Simulation summary

LAK on r2SCAN geometries gives an O atom (bonded to 2 Ga and 1 Zn; 1.77 Å from the defect) at interstitial H (charge -1; as a hydroxyl; nearest metals Ga at 2.5 Å, Ga at 2.7 Å, In at 2.8 Å, Ga at 3.2 Å and Zn at 3.2 Å) in glassy InGaZnO₄ (remark: such values missed their lab check; a learned potential made the glass; it may ionize in a larger cell; metals trap two of the electrons, and in HSE06 such forms are almost never as stable as charge +1; includes a lasting rearrangement of the glass) an oxygen-17 quadrupolar coupling C_Q of 3.04 MHz.

DFT-r2SCAN predicts that the point defect Re_Si in alpha-quartz silica (spin-polarized, total moment 2 μB at charge state +1 and 1 μB at charge state 0) (remark: such barriers missed their lab check, and real ones can be far lower) has an Eb (Marcus), electron capture, q = +1 of 0.80 eV, a ΔEb for hole capture, q = 0 (classical, from potential energy curves along the configuration coordinate) of 0.98 eV and an Eb (Marcus), hole capture, q = 0 of 0.50 eV.

transition-state theory on optB88-vdW//r2SCAN+rVV10 gives the reaction [C4H9S]* + RuCpEt(CO)2 → Et* + [C4H9S]Ru(C5H5)(CO)2 (RuCpEt(CO)2 = dicarbonyl(cyclopentadienyl)(ethyl)ruthenium) at a full inhibitor layer of butanethiol (bound by BuSH → C4H9S* + ½ H2; 5.7 per nm²) on clean (0001) facet of Ru (1.57 nm² supercell, gas pressure 10 Pa) (remark: not checked against measurements; from a constrained structure, not a true saddle; the final products' energy is unknown; with estimated vibrations) a log₁₀ of the net reaction rate per surface site (s⁻¹) at 150 °C, side reactions ignored of -68.6, a log₁₀ of the net reaction rate per surface site (s⁻¹) at 250 °C, side reactions ignored of -56.0 and a log₁₀ of the net reaction rate per surface site (s⁻¹) at 350 °C, side reactions ignored of -47.5.